Calculated properties

1. Cs2Cu2SSe in Amm2, neutral S vacancy, 36-atom cell: DD-RSH-CAM calculated widest gap near the Fermi level 2.762 eV, calculated gap between filled and empty levels 2.762 eV
2. Ga<sub>4</sub>TeS<sub>3</sub> in Cm, As substitutional on Te, 1 out of 4: GAM calculated widest gap near the Fermi level 1.247 eV, calculated gap between filled and empty levels 0.000 eV
3. B-Ta<sub>2</sub>O<sub>5</sub> in C2/c: rev-vdW-DF2 calculated widest gap near the Fermi level 3.194 eV, calculated gap between filled and empty levels 3.194 eV [observed: Ta2O5 (orthorhombic): band gap 4.1 eV]
4. alpha-TeO<sub>2</sub> in P4<sub>1</sub>2<sub>1</sub>2: HSE06 calculated widest gap near the Fermi level 4.164 eV, calculated gap between filled and empty levels 4.164 eV [observed: optical gap 3.75 eV (α)]